DFT results

With DFT (PBEsol), we obtain for Sc4CNO2 [I4/mmm] an atomic volume of 11.2 Å³/atom. With HISS, we obtain for BeHg3S4 [I-42m] (+1% biaxial strain in the (001) plane, other dimensions held) a theoretical band gap of 1.82 eV. With Stillinger-Weber (force field), we obtain for CdHg4Zn3S8 [R3m] a bulk modulus of 81 GPa. With AM05, we obtain for AgBi3S6 [P-1] (remark: doubtful: it includes the strain energy of another functional's geometry) a heat of formation of -0.14 eV per atom. With BLYP, we obtain for SrBiAsO6 [P312] a theoretical band gap of 1.19 eV. Calculations on ordered Sn0.8Ge0.2Te [I4] (+3.38% shear strain between [100] and [001]) with DFT (PBEsol) (remark: doubtful: the gap is so narrow that the bands may be crossed or inverted) yield a theoretical band gap of 0.09 eV. Calculations on Mo2Ru [I4/mmm] with DFT (PBEsol) (remark: without LO-TO splitting) yield an ω_max(Γ) of 249 cm^-1. With DFT (PBEsol), we obtain for Cs2LiAlH6 [P-3m1] an elastic-constant Debye temperature T_D of 270.6 K. With PBEsol+SOC, we obtain for WIrGe [F-43m] a density of states N(E) averaged over approximately E_F ± 0.2 eV of 0.702 states/eV per atom and a Fermi velocity averaged over the Fermi surface of 3.451 10⁵ m/s. Calculations on KInO2 [P63/mmc] with DFT (PBEsol) yield a minimum optical phonon frequency ω_min at the Γ point (imaginary modes negative) of 54.06 cm^-1, a mean clamped-ion dielectric constant of 3.931, a direction-averaged n(0) of 1.983 and a birefringence Δn (n_e − n_o) of -0.178. With DFT (PBEsol), we obtain for ScInGa2N4 [R-3m] (-1.2% biaxial strain in the (0001) plane) a theoretical band gap of 1.30 eV. With MACE-MPA-0 (machine-learned potential), we obtain for Ta6AlGe [Pm-3] a longitudinal sound velocity v_l (polycrystalline) of 4.516 km s⁻¹, an isotropic aggregate V_S of 2.411 km s⁻¹ and an elastic-constant Debye temperature T_D of 312.0 K. Experimentally, unstrained CdS (sphalerite, F-43m) has a band gap of 2.4 eV. Calculations on zinc-blende CdS [F-43m] (-0.5% biaxial strain in the (110) plane) with DFT (r2SCAN) yield a theoretical smallest direct gap of 1.527 eV. Calculations on IrNiGe4 [P4/mmm] with hybrid DFT (HSE06) yield a density of states N(E) averaged over approximately E_F ± 0.2 eV of 0.267 states/eV per atom. Calculations on Ta2ZnAl [Amm2] (+3% biaxial strain in the (001) plane) with HSEsol yield an atomic volume of 16.6 Å³/atom. Calculations on PdIn2 [Fm-3m] with RPA@r²SCAN yield a heat of formation of -0.45 eV per atom. With DFT (LDA), we obtain for YAgTe2 [P-3m1] an atomic volume of 26.2 Å³/atom. With AM05, we obtain for BaMg2Au2 [I4/mmm] a density of states N(E) averaged over approximately E_F ± 0.2 eV of 0.482 states/eV per atom. With r²SCAN+rVV10, we obtain for VSn2I6 [C2/m] a lattice parameter along the a axis of 16.11 Å, a lattice parameter b of 4.293 Å, a unit cell dimension c of 10.27 Å, a theoretical density of 5.059 g/cm^3, an average nearest-neighbor distance of 2.995 Å and an interaxial angle β in the conventional cell of 103.9 degrees. With TASK, we obtain for CsRbCaCl4 [I4mm] (+1.2% biaxial strain in the (001) plane) a theoretical smallest direct gap of 7.484 eV. Calculations on Sr3MoO6 [C2/m] (on the lattice of Ba3MoO6) with hybrid DFT (HSE06) yield a theoretical band gap of 3.50 eV. Calculations on Ag2AuSn2 [P3m1] with r²SCAN+SOC yield an atomic volume of 22.0 Å³/atom. With r²SCAN-L, we obtain for K2Te [Fm-3m] (+4.5% uniaxial strain along [001], other dimensions held) a strain energy of 6.635 meV atom⁻¹ and a uniaxial stress σ (positive in tension) of 1.060 GPa. Calculations on cubic Pt3Al (+1.6% biaxial strain in the (110) plane, other dimensions held) with DFT (LDA) yield a density of states N(E) averaged over approximately E_F ± 0.2 eV of 0.686 states/eV per atom, a Fermi velocity averaged over the Fermi surface of 3.876 10⁵ m/s, a strain energy of 14.33 meV atom⁻¹ and an average of the two in-plane principal stresses (tension taken as positive) of 9.585 GPa.